{"formula": "wurtzite ZnSe", "sg": "P63mc", "case": "(10-10) surface, 6.9 Å film", "xc": "HSE06@PBE", "calculated smallest direct gap [eV]": 2.900, "experiment": "bulk ZnSe (wurtzite, P63mc): band gap = 2.8 eV (0 K, direct)"}
{"formula": "In4GaBP3As3", "sg": "Cm", "xc": "LDA", "energy of mixing from In4Ga2P3As3 and In4B2P3As3 in the Cm structure [meV/atom]": 7.222}
{"formula": "Ta3NbO10", "sg": "Amm2", "case": "neutral O vacancy (site 4 of 6), 28-atom cell", "xc": "PBE", "mean outward shift of the defect site's first shell of neighbours [Å]": 0.420, "largest shift of a host atom [Å]": 0.789}
{"formula": "Ti6Ni7Ga16", "sg": "Fm-3m", "case": "neutral Ni vacancy (V_Ni) (site 1 of 2), supercell size: 29 atoms", "xc": "optB88-vdW", "density of states within about 0.4 eV of the Fermi level [states/eV per atom]": 0.512}
{"formula": "FeB-type HfSi", "sg": "Pnma", "case": "(001) surface, 10.4 Å film", "xc": "LDA (VWN)", "density of states within about 0.2 eV of the Fermi level [states/eV per atom]": 0.626}
{"formula": "germanium(II) sulfide", "case": "freestanding sheet", "xc": "MS2", "ionization energy [eV]": 5.38}
{"formula": "PtTe2", "case": "sheet", "xc": "PBE", "ionization energy [eV]": 4.77}
{"formula": "GeSb2Se4", "sg": "R3m", "case": "freestanding sheet, 1 monolayer", "xc": "rev-vdW-DF2", "remark": "doubtful", "electron affinity [eV]": 5.75}
{"formula": "B3 aluminum monophosphide", "case": "neutral P vacancy (V_P), aluminum-rich, 54 atoms/cell", "xc": "r2SCAN", "formation energy [eV]": 3.31}
{"formula": "perovskite BaZrS3", "sg": "Pnma", "case": "(100) surface, 7.1 Å film", "xc": "HSE06@PBE", "electron affinity [eV]": 3.77}
{"formula": "Al4GeO8", "sg": "C2/m", "case": "(001) surface, 22.8 Å film", "xc": "PBE+D3", "calculated band gap [eV]": 2.10}
{"formula": "barium disulfide", "sg": "Cmcm", "case": "(0 0 1) surface plane, thickness t = 12.0 Å", "xc": "RPBE", "ionization energy [eV]": 3.75}
{"formula": "SnOS", "sg": "P2_13", "case": "(0 0 1) surface plane, thickness t = 11.5 Å", "xc": "PBE", "ionization energy [eV]": 6.20}
{"formula": "L21 Ru2FeSn", "case": "neutral antisite Fe on the Sn sublattice (Fe_Sn), pure-element reservoirs, 32-atom supercell", "xc": "MACE-MPA-0 (machine-learned potential)", "formation energy [eV]": 1.05}
{"formula": "BaCu2As2", "sg": "I4/mmm", "xc": "PBEsol", "density of states within about 0.2 eV of the Fermi level [states/eV per atom]": 0.442}
{"formula": "In2AsP", "sg": "P-4m2", "case": "C at the P position (C_P) (site 1 of 2), substitution level 1/6", "xc": "optB88-vdW", "remark": "doubtful: it includes the strain energy of another functional's geometry", "substitution energy [eV]": 3.27}